DFT results

Crystal & Symmetry & Case & measured & Method & Remark & Result \\
\hline
C₃Ge₄Hf₃Si₄ & R3m & - & - & DFT (LDA) & doubtful: it includes the strain energy of another functional's geometry & formation energy 0.2 eV per atom \\
cubic aluminium phosphide & - & +2.4% biaxial strain parallel to (110) & unstrained AlP (zincblende, F-43m): band gap = 2.45 eV (298 K, indirect) & DFT (LDA) & - & calculated bandgap energy 1.4 eV \\
CaPd₄Sb₂Zr & R3̄m & external pressure of 2 GPa & - & DFT (PBEsol) & - & D(E) averaged from about 0.2 eV below to about 0.2 eV above EF 0.250 states/eV per atom \\
Co₂CuNi & Pmm2 & - & - & DFT (PBEsol) & - & D(E) averaged from about 0.2 eV below to about 0.2 eV above EF 1.093 states/eV per atom; average vF 2.524 10⁵ m/s; spin polarization near the Fermi level -71.02 %; largest on-site spin moment 1.675 Bohr magnetons \\
ordered Ga₀.₅Al₀.₅N & P3m1 & -1.2% biaxial strain parallel to (0001) & - & DFT (PBE) & - & atomic volume 11 Å³/atom \\
ordered Ge₀.₇₅Si₀.₂₅ & P6̄m2 & +1% uniaxial deformation along [0001] & - & GFN1-xTB (tight binding) & - & strain-induced change in total energy 0.892 meV atom⁻¹; uniaxial stress (+ tensile, − compressive) 1.189 GPa \\
CGe₃ & P6̄m2 & - & - & PET-OMat-S (machine-learned potential) & - & frequency of the lowest Γ-point optical mode (negative values denote imaginary frequencies) 45.26 cm-1 \\
Al₂C₃Nb₅ & R3̄m & - & - & SevenNet-l3i5 (machine-learned potential) & without LO-TO splitting & highest optical phonon frequency at Γ 600 cm-1 \\
C₄Cs₄CuRh & P3̄m1 & - & - & DFT (PBEsol) & - & unit-cell parameter a 5.634 Å; unit cell dimension c 10.13 Å; density 4.449 g/cm^3; mean NN distance 2.210 Å; minimum first-shell distance around C 1.281 Å; longest C bond length in the first coordination shell 1.281 Å \\
GST-124 & R3̄m & - & - & rev-vdW-DF2 & - & D(E) averaged from about 0.2 eV below to about 0.2 eV above EF 0.302 states/eV per atom; energy relative to the I4̄m2 phase -25.19 meV atom⁻¹ \\
AlNbO₆Pb₂ & Pmm2 & - & - & DFT (r2SCAN) & - & formation energy -2.4 eV per atom \\
rock-salt lead(II) selenide & Fm3̄m & - & bulk modulus = 50 GPa & vdW-DF-cx & - & B0 52 GPa \\
CN₂V₃ & R32 & - & - & DFT (LDA) & - & atomic volume 8 Å³/atom \\
ordered MoS₁.₅Se₀.₅ & - & 2D sheet & - & DFT (LDA) & doubtful & ionization potential 6.3 eV \\
In3Al2N2Sb3 & Imm2 & - & - & DFT (PBE) & - & D(E) averaged from about 0.2 eV below to about 0.2 eV above EF 0.336 states/eV per atom \\
ordered W₀.₅Mo₁.₅N & Cm & -3% biaxial strain parallel to (001) & - & PW91 & - & D(E) averaged from about 0.4 eV below to about 0.4 eV above EF 0.554 states/eV per atom \\
BaAl2SnO6 & R32 & - & - & HSE06@PBE & - & calculated bandgap energy 1.8 eV \\
CoCuTi₂ & P4/mmm & +1% uniaxial deformation along [100] & - & EAM (force field) & - & strain-induced change in total energy 0.238 meV atom⁻¹; uniaxial stress (+ tensile, − compressive) 0.569 GPa \\
O₄SeSn & C2/c & - & - & DFT (PBEsol) & - & density 4.753 g/cm^3; mean NN distance 1.810 Å; unit-cell parameter a 8.102 Å; lattice parameter b 5.161 Å; unit cell dimension c 8.938 Å; lattice parameter β (conventional cell) 101.9 ° \\
rock-salt cerium mononitride & - & - & formation enthalpy = -78.2 kcal/mol (298 K) & DFT (r2SCAN) & - & formation energy -1.7 eV per atom \\
Hf3ZrS5Se3 & Pm & +4.5% uniaxial strain along [100] & - & DFT (LDA) & - & calculated lowest direct band-gap energy E_dir 0.387 eV \\
ordered Mg₀.₂₅Zn₀.₇₅S & Pmm2 & +3% biaxial strain parallel to (001) & - & DFT (LDA) & - & atomic volume 20 Å³/atom \\
cubic lead titanium oxide & Pm3̄m & lattice parameters set to BaTiO₃ values & unstrained PbTiO3 (P4mm): bulk modulus = 81.56 GPa & PET-OMat-S (machine-learned potential) & - & B0 139 GPa \\
AlB5N6 & P-62m & -1.5% uniaxial strain along [1-100] & - & r2SCAN+D3(BJ) & - & mh* (harmonic average over directions) 1.091 m₀; strain-induced change in total energy 4.874 meV atom⁻¹; uniaxial stress (+ tensile, − compressive) -10.77 GPa \\